Calculated properties

| Compound | Space group | Method | G [GPa] | E [GPa] |
|---|---|---|---|---|
| MnNi2Pt3 | Cmmm | r2SCAN | 96 | 252 |